First-principles data

Within r2SCAN, Ca7Cl2Cs3F15 (space group Cmcm, #63) (ISPIN = 1) is found to have a calculated band gap of 5.67 eV.